According to LAK, H-substituted O site in an a-HfO₂ layer stack contacted by TiN(001) electrodes (amorphous HfO₂ region, 8.3 Å away from the last atomic plane of the electrode at interface 1, bonded to 3×Hf, 8.6×10¹³ cm⁻²) (remark: one site in one model) has a defect charge state with EF aligned to the electrode Fermi level of 1 e, a number of electrons donated to the metal gate by the defect, Bader partitioning of 0.44 and a Bader charge on H of -0.61 e.
At the DFT (r2SCAN) level, Si-substituted Al site in an a-Al₂O₃ stack with Mo(110) electrodes on both sides and 6.2 more O per square nanometre (amorphous Al₂O₃ region, 9.3 Å away from the last atomic plane of the electrode at interface 2, bonded to 4×O, 8.9×10¹³ cm⁻²) (remark: one site in one model) shows a defect charge state with EF aligned to the electrode Fermi level of 1 e, a number of electrons donated to the metal gate by the defect, Bader partitioning of 0.46, a Bader charge on Si of 3.32 e and a shortest bond distance from the Si atom, to a neighboring O of 1.600 Å.